CH3CH2I on Ir(111) / rev-vdW-DF2 / smallest bond length between I of the adsorbate and Ir of the surface: 2.70 Å / C–H bond length in the adsorbate: 1.10 Å / adsorbate C–C bond length: 1.50 Å / C–I bond length in the adsorbate: 2.27 Å